{"formula": "O diffusion along the Σ11 (113)[1-10] symmetric tilt grain boundary in fcc Rh", "xc": "DFT-r2SCAN", "remark": "this method missed its lab check", "segregation energy from its most stable site in bulk Rh (negative if bound) [eV]": -0.63}